First-principles data

Q: What does r2SCAN ΔSCF on HSE06 geometries give for an O atom (bonded to 1 H at 1.00 Å, 1 Ga at 1.86 Å and 2 Zn at 2.13 to 2.28 Å; bonded to the added H; 6.8 Å into the amorphous InGaZnO4 from the interface) at W on Ga's site with added H (charge +4; 6.8 Å into the amorphous InGaZnO4 from the interface) in a stack of a-SiO$_{2}$ on a-InGaZnO$_{4}$ (remark: atoms' shifts narrowly missed their lab check; one small model of the interface; includes a wider rearrangement of the stack; an unsure alignment)?
A: The O 1s BE shift vs. the same atom without the defect is 2.49 eV.

Q: What does r2SCAN ΔSCF on HSE06 geometries give for an O atom (bonded to 1 Si at 1.72 Å and 2 Al at 1.87 to 1.96 Å; 2.3 Å from the defect's centre; 0.9 Å into the amorphous Al2O3 from the interface at the Si face (0001) of 4H-SiC) at an O vacancy (charge 0; 2.9 Å into the amorphous Al2O3 from the interface at the Si face (0001) of 4H-SiC) in a stack of Al$_{2}$O$_{3}$/4H-SiC(0001) interface (remark: atoms' shifts narrowly missed their lab check; one small model of the interface)?
A: The O 1s XPS peak shift toward higher binding energy from the average position inside the amorphous Al$_{2}$O$_{3}$ before the defect is introduced is -0.06 eV.

Task: estimate the LAK ΔSCF on r2SCAN geometries result for an O atom (of a hydroxyl; neighbours Ga at 1.86 Å (which has 5 O), In at 2.11 Å (6 O); H at 1.015 Å; 1.01 Å from the defect) at interstitial H (charge +1; as a hydroxyl; nearest metals Ga at 2.3 Å, In at 2.7 Å, In at 2.7 Å, In at 2.9 Å and In at 2.9 Å) in a-In–Ga–Zn–O with cation ratio In:Ga:Zn = 3:1:2 (remark: a learned potential made the glass; includes a lasting rearrangement of the glass; without the cell's charged background, about 0.2 eV higher per unit of positive charge).
Answer: O 1s core-level shift (CLS) from the mean O binding energy in the pristine film 0.88 eV

Q: What does LAK ΔSCF on r2SCAN geometries give for an O atom (of a hydroxyl; neighbours Zn at 1.93 Å (which has 4 O), Zn at 2.19 Å (5 O), In at 2.44 Å (6 O); H at 0.986 Å; 0.99 Å from the defect) at interstitial H (charge -1; as a hydroxyl; nearest metals Zn at 2.5 Å, Zn at 2.6 Å, In at 2.7 Å, In at 2.8 Å and In at 2.9 Å) in amorphous InZnO_x (In/Zn = 2/1) (remark: a learned potential made the glass; metals trap two of the electrons, and in HSE06 such forms are almost never as stable as charge +1; includes a lasting rearrangement of the glass; without the cell's charged background, about 0.2 eV higher per unit of positive charge)?
A: The O 1s core-level shift (CLS) from the mean O binding energy in the pristine film is 0.66 eV.

Q: What does r2SCAN ΔSCF on HSE06 geometries give for an O atom (bonded to 3 Al at 1.74 to 2.01 Å; 4.7 Å from the defect's centre; 2.5 Å into the amorphous Al2O3 from the interface) at an O vacancy (charge 0; 0.1 Å into the amorphous Al2O3 from the interface) in a stack of a-HfO$_{2}$ on a-Al$_{2}$O$_{3}$ (remark: atoms' shifts narrowly missed their lab check; one small model of the interface; a lower structure may be missing)?
A: The O 1s BE shift vs. the same atom without the defect is -0.02 eV.

Task: estimate the HSE06 ΔSCF on r2SCAN+rVV10 geometries result for an O atom (bonded to C; 3.7 Å above the adsorbate-free surface's top heavy atom) of intact adsorbed Mo(CO)6 on HfO$_{2}$(001) (monoclinic, clean surface) (coverage 0.95 per nm²) (remark: not checked against measurements; the surface is metastable, as it has a lower form; a bond of the surface opens).
Answer: shift in O 1s binding energy from O bonded to C in gaseous hexacarbonylmolybdenum -0.83 eV

Q: What does LAK ΔSCF on r2SCAN geometries give for an O atom (neighbours Ga at 1.86 Å (which has 4 O), Ga at 1.87 Å (4 O), Ga at 1.88 Å (4 O); 3.59 Å from the defect) at an O vacancy holding one H (charge +1; as H on metal; the missing O was bonded to 2 Ga and 1 Zn; nearest metals Zn at 1.7 Å, Ga at 1.8 Å, Ga at 3.1 Å, Ga at 3.3 Å and Ga at 3.3 Å) in amorphous Ga-Zn oxide (Ga:Zn = 2:1) (remark: not checked against measurements; a learned potential made the glass; without the cell's charged background, about 0.2 eV higher per unit of positive charge)?
A: The O 1s core-level shift (CLS) from the mean O binding energy in the pristine film is 0.87 eV.

Task: estimate the LAK ΔSCF on r2SCAN geometries result for an O atom (neighbours In at 2.12 Å (which has 6 O), In at 2.14 Å (3 O), In at 2.15 Å (6 O); 2.67 Å from the defect) at an O vacancy holding two H (charge 0; as two H on metals; the missing O was bonded to 3 In; nearest metals In at 2.2 Å, In at 2.3 Å, In at 2.4 Å, In at 3.2 Å and In at 3.2 Å) in amorphous-phase In$_{2}$O$_{3}$ (remark: not checked against measurements; a learned potential made the glass).
Answer: O 1s core-level shift (CLS) from the mean O binding energy in the pristine film -0.22 eV

Q: What does LAK ΔSCF on r2SCAN geometries give for an O atom (neighbours In at 2.14 Å (which has 6 O), In at 2.17 Å (5 O), In at 2.20 Å (6 O), Zn at 2.38 Å (5 O); 2.68 Å from the defect) at interstitial H (charge -1; as H on metal; nearest metals Zn at 1.7 Å, In at 1.9 Å, Zn at 2.6 Å, In at 3.2 Å and In at 3.3 Å) in a-In–Ga–Zn–O with cation ratio In:Ga:Zn = 5:1:3 (remark: not checked against measurements; a learned potential made the glass; usually not the lowest form at this charge; includes a lasting rearrangement of the glass; without the cell's charged background, about 0.2 eV higher per unit of positive charge)?
A: The O 1s core-level shift (CLS) from the mean O binding energy in the pristine film is -0.77 eV.

Q: What does HSE06 ΔSCF give for an O atom (bonded to 2 Si at 1.64 to 1.67 Å with an angle of 141°; 2.6 Å from the defect's centre; 0.4 Å into the Si from the interface) at a Si vacancy (charge -1; spin moment 1 μB; 2.9 Å into the Si from the interface) in a stack of SiO$_{2}$ on (110)-oriented Si (remark: atoms' shifts narrowly missed their lab check; one small model of the interface; the mean of any spin-split line)?
A: The O 1s BE shift vs. the same atom without the defect is -0.28 eV.

Q: What does PBEsol ΔSCF on r2SCAN geometries give for an O atom (bonded to 1 Al at 1.78 Å and 2 Hf at 2.03 to 2.15 Å; bonded to the added Al; 1.7 Å into the amorphous HfO2 from the electrode's outer plane) at Al on Ta's site (in the electrode's outer plane) in a stack of metal-insulator-metal stack (amorphous HfO$_{2}$, TaN(001) electrodes, O excess of 4.8 atoms/nm²) (remark: atoms' shifts narrowly missed their lab check; one small model of the interface; the stack has a lower, rebuilt form)?
A: The O 1s BE shift vs. the same atom without the defect is 0.03 eV, the initial-state component of the O 1s CLS vs. the same atom in the defect-free cell is -0.37 eV and the final-state (screening) contribution to the O 1s binding energy shift relative to the same atom in the defect-free structure is 0.40 eV.

Q: What does PBEsol ΔSCF on r2SCAN geometries give for an O atom (bonded to 3 Zr at 2.02 to 2.52 Å; 4.4 Å into the amorphous ZrO2 from the electrode's outer plane) in a stack of Pt(111)/a-ZrO$_{2}$/Pt(111) (remark: atoms' shifts narrowly missed their lab check; one small model of the interface; the shift's zero is unsure by a few tenths of an eV)?
A: The O 1s core-level shift with respect to the mean binding energy in a-ZrO$_{2}$ 3–5.5 Å from the metal is -0.29 eV, the O 1s ΔBE (initial state only, vs. the a-ZrO$_{2}$ average taken 3–5.5 Å from the metal) is -0.11 eV and the core-hole screening contribution to the O 1s shift with respect to the average line in the amorphous ZrO$_{2}$ between 3 and 5.5 Å from the metal is -0.18 eV.